* HfMoAs4 in Cm, monoclinic: DFT (r2SCAN) CIE 1976 lightness 76, CIE 1976 a* coordinate 1, yellowness (b*) 1, chroma in the CIE L*a*b* colour space 1
* C8H12Cl3N5Os in C2/c: r2SCAN+rVV10 heat of formation -0.2 eV per atom
* Cs3Na2NpS6 in C2/m, monoclinic: r2SCAN+rVV10 volume per atom 29 Å^3/atom
* FrMoF6 in Immm, orthorhombic: r2SCAN+U shifted to the HSE06 gap index of refraction along a at a wavelength of 589 nm 1.41, refractive index for 589 nm light polarised parallel to the b-axis 1.41, refractive index along the c axis at 589 nm 1.40
* RuPt in R-3m, rhombohedral: DFT (r2SCAN) Ru–Ru nearest-neighbor distance 2.57 Å, Pt–Pt nearest-neighbor distance 2.72 Å
* BaNiUS4 in P-1, triclinic: DFT (r2SCAN) electron density-of-states effective mass 5.1 m0, N_C (300 K) 2.9e+20 per cm³, gap to the next-higher conduction band in the same spin channel 0.02 eV, E_CBM(opposite spin) − E_CBM 1.09 eV, effective hole mass 2.4 m0, effective hole mass for density of states calculations 2.8 m0
* Zr11Sb18 in I-42d, tetragonal: DFT (r2SCAN) heat of formation -0.7 eV per atom
* LuAlO3 in Imma, orthorhombic: DFT (r2SCAN) minimum aluminum–oxygen bond distance d_min 1.87 Å, minimum lutetium–oxygen bond distance d_min 2.17 Å